{"compound": "tetragonal Ti4CoRu5Ir2Al4", "space_group": "I4mm, No. 107", "system": "far pair", "method": "PBEsol", "density of states within about 0.4 eV of the Fermi level [states/eV per atom]": 0.294, "interaction energy of the pair (negative for attraction) [eV]": 0.224}
{"compound": "monoclinic Mn2FePtNiPd7", "space_group": "Cm, No. 8", "method": "PET-OMat-S (machine-learned potential)", "shear modulus (Hill average) [GPa]": 62.86, "Young's modulus (Hill average) [GPa]": 165.8, "highest zone-centre vibration of the computed cell [cm⁻¹]": 229.9, "energy of mixing from Mn2FePtNi8 and Mn2FePtPd8 in the Cm structure [meV/atom]": 13.52, "Poisson's ratio (Hill average)": 0.319, "longitudinal speed of sound in a polycrystal [km/s]": 4.625}
{"compound": "tetragonal Zr3Au2Al", "space_group": "I4_1/amd, No. 141", "system": "neutral antisite Al on the Au sublattice, 48-atom cell", "method": "AM05", "theoretical gap between filled and empty levels [eV]": 0.000}
{"compound": "LaZrTe3", "space_group": "C2/m", "system": "Ti substituting for Zr, 1 in 6", "method": "r²SCAN+D3(BJ)-ATM", "density of states within about 0.4 eV of the Fermi level [states/eV per atom]": 0.357, "spin polarisation near the Fermi level [%]": 12.32, "net spin moment of the cell [μB]": 0.744, "largest spin moment on one atom [μB]": 1.281}
{"compound": "Sc2Mn2CSi2", "space_group": "I4/mmm", "method": "r2SCAN", "lattice constant a [Å]": 3.797, "lattice constant c [Å]": 13.51}
{"compound": "2H-NbSe2", "system": "Ti-on-Nb substitution, 1 in 8", "method": "vdW-DF-cx", "density of states within about 0.4 eV of the Fermi level [states/eV per atom]": 0.729, "spin polarisation near the Fermi level [%]": 1.39, "net spin moment of the cell [μB]": 0.609, "largest spin moment on one atom [μB]": 0.200}
{"compound": "Ca2LaAg2Ge2", "space_group": "R-3m", "method": "PET-OMat-S (machine-learned potential)", "shear modulus (Hill average) [GPa]": 30.07, "Young's modulus (Hill average) [GPa]": 72.92, "elastic constant C11 [GPa]": 113.2, "elastic constant C12 [GPa]": 38.02, "elastic constant C13 [GPa]": 25.09, "elastic constant C33 [GPa]": 38.25}
{"compound": "orthorhombic ordered Hf2.5Ti2.5Ge3", "space_group": "Amm2, No. 38", "system": "neutral vacant Hf site (next to 5 Ge, 5 Hf and 5 Ti), 32-atom cell, from the pure elements", "method": "HSE06", "remark": "doubtful: it includes the strain energy of another functional's geometry", "formation energy [eV]": 3.44}
{"compound": "orthorhombic NaCN4H3O", "space_group": "Pmma, No. 51", "system": "two-dimensional (2D) nanosheet, 2 layers", "method": "r2SCAN", "remark": "doubtful", "hole mass (harmonic mean over directions) [m_e]": 2.229}
{"compound": "TaPt2S2Se4", "space_group": "P3m1", "system": "neutral S-on-Se antisite (site 2 of 4), 36-atom cell", "method": "r²SCAN+rVV10", "density of states within about 0.4 eV of the Fermi level [states/eV per atom]": 0.238}
{"compound": "rhombohedral Sc4TlIn3Se8", "space_group": "R-3m, No. 166", "method": "HSE06", "volume [Å³/atom]": 25.8}
{"compound": "cubic PdSe2", "method": "PBEsol+DMFT", "largest lasting moment of a d shell in the paramagnet [μB]": 0.091, "largest instantaneous moment of a d shell [μB]": 0.894, "mass enhancement of the quasiparticles": 1.106}